Calculated properties

[r2SCAN] TiLa2SrN4 [Cmcm]: La NQCC (absolute value) = 16.7 MHz, highest La NQR frequency = 3.58 MHz, electric field gradient Vzz at Ti = 3.16 ×10²¹ V/m², electric field gradient asymmetry η at the titanium nucleus = 0.15, Ti NQCC (absolute value) = 18.9 MHz, highest Ti NQR frequency = 4.04 MHz
[r2SCAN+U] FeMgBiO5 [P2_1/c]: Mg NQCC (absolute value) = 4.76 MHz, highest Mg NQR frequency = 1.33 MHz, electric field gradient Vzz at Fe = 6.03 ×10²¹ V/m², electric field gradient asymmetry η at the iron nucleus = 0.54
[r2SCAN] GaTi8Ge2 [C2/m]: Ge NQCC (absolute value) = 20.1 MHz, highest Ge NQR frequency = 3.31 MHz
[r2SCAN] SnAl3Ca2 [R-3m]: Al NQCC (absolute value) = 6.75 MHz, highest Al NQR frequency = 1.86 MHz, electric field gradient Vzz at Sn = 13.0 ×10²¹ V/m², electric field gradient asymmetry η at the tin nucleus = 0.00